Calculated properties

formula & space group & theory & r2SCAN refractive index & optical birefringence from the r2SCAN functional & measured \\
\hline
YVO4 & I41/amd & r2SCAN, on the structure from r2SCANh, of the electrons alone, at long wavelengths & 1.988 & 0.188 & refractive index = 1.97 (at 800 nm), size of the birefringence = 0.2268 (single crystal, at 589 nm, positive uniaxial) \\
Zn2Ge3O8 & P4332 & r2SCAN, on the structure from HSE06, of the electrons alone, at long wavelengths & 1.915 & 0.000 & - \\
ordered Sc0.25Ga0.75N & Cm & r2SCAN, on the structure from HSE06, of the electrons alone, at long wavelengths & 2.401 & 0.032 & - \\
LiNbO3-type LiTaO3 & - & r2SCAN, on the structure from HSE06, of the electrons alone, at long wavelengths & 2.148 & 0.010 & refractive index = 2.176 (trigonal, at 633 nm), size of the birefringence = 0.006 (single crystal, at 589 nm) \\
BaB2Se6 & Cmce & r2SCAN, on the structure from r2SCAN+rVV10, of the electrons alone, at long wavelengths & 2.433 & 0.168 & - \\